Task: estimate the r2SCAN+rVV10 result for a lone germanium adatom on monolayer MoSe2 (remark: functionals disagree on its spin).
Answer: adatom–Se bond length (shortest) at the most stable site 2.43 Å, zad − z_top(clean) at the lowest-energy site 2.39 Å, Bader charge at the most stable site 0.19 e and abs(ms) of the adatom from Hirshfeld partitioning, lowest-energy adsorption site 1.33 Bohr magnetons

Task: estimate the r2SCAN+rVV10 result for a single Ru adatom on monolayer WSe2 under 3% of biaxial tension.
Answer: adatom–Se bond length (shortest) at the most stable site 2.39 Å, zad − z_top(clean) at the lowest-energy site 1.17 Å, Bader charge at the most stable site 0.21 e and abs(ms) of the adatom from Hirshfeld partitioning, lowest-energy adsorption site 1.50 Bohr magnetons

Q: What does r2SCAN+rVV10 give for one iridium atom adsorbed on a 1T-phase HfSe2 monolayer (remark: may depend on the cell and k-mesh)?
A: The adatom–Se bond length (shortest) at the most stable site is 2.41 Å, the zad − z_top(clean) at the lowest-energy site is 0.33 Å, the Bader charge at the most stable site is -0.47 e and the abs(ms) of the adatom from Hirshfeld partitioning, lowest-energy adsorption site is 0.47 Bohr magnetons.